DFT results

DFT-r2SCAN gives a Ga atom (bonded to 4 O; 3.78 Å from the defect) at an O vacancy holding one H (charge +1; as H on metal; the missing O was bonded to 2 In, 1 Ga and 1 Zn; nearest metals Zn at 2.0 Å, In at 2.2 Å, In at 2.3 Å, Ga at 2.5 Å and In at 3.3 Å) in a-InGaZnO (In:Ga:Zn = 1:2:1) (remark: not checked against measurements; a learned potential made the glass; without the cell's charged background, about 0.2 eV higher per unit of positive charge; with the core hole its sign may differ) a ΔE$_{B}$(Ga 1s, initial state) with respect to the pristine-film Ga average of -0.44 eV and an initial-state contribution to the Ga 1s binding energy shift, referenced to the same atom with no defect present of -0.24 eV.
DFT-r2SCAN predicts that a Ga atom (bonded to 4 O; 3.97 Å from the defect) at interstitial H (charge -1; as a hydroxyl; nearest metals Ga at 2.3 Å, Ga at 2.5 Å, In at 2.5 Å, Ga at 2.9 Å and In at 3.0 Å) in amorphous In-Ga-O with In:Ga = 1:2 (remark: not checked against measurements; a learned potential made the glass; metals trap two of the electrons, and in HSE06 such forms are almost never as stable as charge +1; includes a lasting rearrangement of the glass; without the cell's charged background, about 0.2 eV higher per unit of positive charge; with the core hole its sign may differ) has a ΔE$_{B}$(Ga 1s, initial state) with respect to the pristine-film Ga average of -0.04 eV and an initial-state contribution to the Ga 1s binding energy shift, referenced to the same atom with no defect present of -0.22 eV.